Calculated properties

r²SCAN gives layered hexagonal MgMoN2 (temperature: 300, doping: 20) a Fermi surface complexity factor at 300 K for an electron concentration of 10²⁰ cm⁻³ of 7.1, an n-type PF_best/PF_worst at 300 K and the optimal doping for the best axis of 1000, a complexity factor (p-type, 10²⁰ carriers/cm³, 300 K) of 1.2 and a peak σS² along the most favourable axis relative to σS² along the least favourable axis at equal p-type doping (300 K) of 3.2.
r²SCAN predicts that HfNiGe (Pnma, no. 62) (temperature: 300, doping: 20) has a Fermi surface complexity factor at 300 K for an electron concentration of 10²⁰ cm⁻³ of 7.8, a complexity factor (p-type, 10²⁰ carriers/cm³, 300 K) of 1.7 and a two-signed thermopower at 300 K of 13 uV/K.